First-principles data

Heusler Co2MnSi in Fm-3m, neutral Co vacancy
functional: r2SCAN meta-GGA
net magnetic moment of the vacancy supercell relative to the pristine supercell: -2.98 μ_B

rhombohedral Y<sub>3</sub>N<sub>2</sub>F<sub>3</sub> in R-3m, rhombohedral, neutral N vacancy
functional: r2SCAN meta-GGA
net magnetic moment of the vacancy supercell relative to the pristine supercell: 0.00 μ_B

monoclinic CaBa<sub>2</sub>As<sub>2</sub> in P2<sub>1</sub>/c, monoclinic, neutral Ca vacancy
functional: r2SCAN+rVV10
net magnetic moment of the vacancy supercell relative to the pristine supercell: 0.00 μ_B

rhombohedral Nb<sub>8</sub>Ag<sub>7</sub>O<sub>24</sub> in R3, rhombohedral, neutral O vacancy
functional: r2SCAN meta-GGA
net magnetic moment of the vacancy supercell relative to the pristine supercell: -1.58 μ_B

triclinic HfPbCa<sub>2</sub>Si<sub>2</sub>O<sub>10</sub> in P-1, triclinic, neutral O vacancy
functional: r2SCAN meta-GGA
net magnetic moment of the vacancy supercell relative to the pristine supercell: 0.00 μ_B

monoclinic CuNaS<sub>2</sub> in C2/m, monoclinic, neutral Cu vacancy
functional: r2SCAN meta-GGA
net magnetic moment of the vacancy supercell relative to the pristine supercell: 0.00 μ_B

Lu3CuS5 in P2/m, neutral S vacancy
functional: r2SCAN+rVV10
net magnetic moment of the vacancy supercell relative to the pristine supercell: 0.00 μ_B

TiSi2N4 in P63/mmc, neutral N vacancy
functional: r2SCAN meta-GGA
net magnetic moment of the vacancy supercell relative to the pristine supercell: 3 μ_B